Simulation summary

Formula & Space group & Case & Theory & Remark & Result \\
\hline
orthorhombic Na$_3$VSe$_4$ & P2$_1$2$_1$2$_1$, no. 19 & - & r2SCAN+rVV10 & - & modulus of rigidity (G) 11 GPa; Young's modulus of elasticity 28 GPa \\
orthorhombic LiCa$_2$Rh$_2$ & Immm, no. 71 & neutral Ca vacancy (V$_\text{Ca}$), Ca-rich conditions & r2SCAN & - & ΔE$_f$ 2.23 eV \\
monoclinic Ni$_2$TiSi$_2$O$_8$ & P2$_1$/c, no. 14 & element: O & r2SCAN+U & - & surface oxygen vacancy formation energy 4.51 eV \\
tetragonal LiSc$_3$O$_4$ & I4/mmm, no. 139 & - & r2SCAN & - & ΔE$_f$ -3.20 eV/atom \\
monoclinic Sr$_{23}$SiO$_{24}$ & Cm, no. 8 & (043)-oriented surface & r2SCAN & may be polar & surface energy 0.60 J/m2 \\
hexagonal Pt$_3$SnBi$_2$ & P6$_3$/mmc, no. 194 & compare: mixture & PBEsol against the same mixture relaxed again & - & formation energy with respect to competing phases (PBEsol) 24 meV/atom \\
orthorhombic Sc$_{12}$Co$_2$RuSnSi$_2$ & Immm, no. 71 & - & r2SCAN & the magnetic order is undecided & maximum local magnetic moment 0.66 μB; magnetization 0.00 T; unsigned degree of spin polarisation at E$_F$ 0.00 %; E(lowest non-FM order) − E(FM) -1 meV per magnetic atom \\
orthorhombic Y$_5$Ni$_{10}$Al$_2$ & Imm2, no. 44 & - & r2SCAN & - & magnetic moment per atom 0.00 Bohr magnetons per atom \\
monoclinic SrBi$_2$O$_4$ & C2/m, no. 12 & (100)-oriented surface & r2SCAN & - & surface energy 0.06 J/m2 \\
SrSn3F12 & C2 & - & r2SCAN & - & volume 16.1 Å^3/atom \\
KLiPt3Zn2Ga3 & P4/nmm & - & r2SCAN+rVV10 & - & incompressibility 61 GPa \\
WC-type NbN & P$\bar{6}$m2, no. 187 & (20$\bar{2}$1)-oriented surface & PBEsol & - & surface energy 2.99 J/m2 \\
hexagonal VAl$_{12}$ & P6$_3$/m, no. 176 & (0001)-oriented surface & r2SCAN & on (0001), next to Al and V & activation barrier E$_a$ for dissociative adsorption of N$_2$(g) calculated with the r2SCAN functional 0.38 eV; energy barrier for N$_2$ dissociation from the molecularly adsorbed state (r²SCAN) 1.02 eV; DFT-r2SCAN transition-state energy for bond cleavage in N$_2$ 0.38 eV; r2SCAN final-state (FS) energy of N$_2$ split into neighbouring adsorbates -2.48 eV \\
tetragonal LiAu$_7$ & I4/mmm, no. 139 & - & r2SCAN & - & ΔE$_f$ -0.18 eV/atom \\
trigonal LiGdMgN$_2$ & P3m1, no. 156 & - & r2SCAN & - & volume 12.3 Å^3/atom \\
orthorhombic Gd$_2$MgHfO$_6$ & Ibca, no. 73 & - & HSE06 & - & calculated band gap 5.09 eV \\
CsPb14GdS16 & P4/mmm & - & r2SCAN+rVV10 & the magnetic order is undecided & maximum local magnetic moment 6.98 μB; magnetization 0.10 T; E(lowest non-FM order) − E(FM) -2 meV per magnetic atom \\
rhombohedral La$_3$SbSe$_3$ & R3c, no. 161 & - & r2SCAN & - & volume 28.5 Å^3/atom \\
triclinic Sr$_4$La$_2$Bi$_2$Mg$_3$NiTa$_4$O$_{24}$ & P$\bar{1}$, no. 2 & - & r2SCAN & - & modulus of rigidity (G) 77 GPa; Young's modulus of elasticity 197 GPa \\
Sc4Zr9S24 & P-31m & - & r2SCAN+rVV10 & - & volumetric mass density 3.46 g/cc; formation energy with respect to competing phases 30 meV/atom; cohesive energy 5.78 eV/atom \\
GeMo31O47N & P1 & - & r2SCAN+U & - & incompressibility 196 GPa \\
tetragonal Sr$_2$Gd$_5$As$_3$Te$_4$ & I4/mmm, no. 139 & - & r2SCAN & - & volumetric mass density 6.71 g/cc; formation energy with respect to competing phases 104 meV/atom; cohesive energy 4.68 eV/atom; DOS at the Fermi level 0.25 per eV per atom \\
copper mercury tin telluride (Cu2HgSnTe4) & Pna2_1 & - & r2SCAN+rVV10 & - & volume 29.9 Å^3/atom \\
triclinic Bi$_8$In$_3$IrTa$_3$AsO$_{28}$ & P1, no. 1 & (010)-oriented surface & r2SCAN & perhaps lowered by a distortion & surface energy 0.83 J/m2 \\